With vdW-DF-cx, we obtain for hexagonal Laves phase GdRu2 a volume of 17.4 Å³ per atom.